Calculated properties

H-covered Ge(111) with one adatom bound to each topmost Ge, etch step (*Ge)Si(OH)3 + HF(g) + H2O(g) → *GeH + H2O(g) + SiF(OH)3(g) (HF breaking the last Si-Ge back bond, with H2O as the proton's relay), 1.25 nm² cell by r2SCAN+rVV10 → length of the new Ge-H bond in the product 1.54 Å